clean m-HfO2(-111), surface Hf atom (bonded to 6 O, and to O of the adsorbate; 1.3 Å below the adsorbate-free surface's top heavy atom) beside intact adsorbed CF3COOH, areal coverage of 0.76 per square nanometer; HSE06 ΔSCF on r2SCAN+rVV10 geometries (remark: its lab check passed, but had no case like this; at best metastable, as a reacted form is lower; a bond of the surface opens; less sure for a transition metal in a compound); Hf 4f7/2 binding energy shift relative to the substrate peak 0.17 eV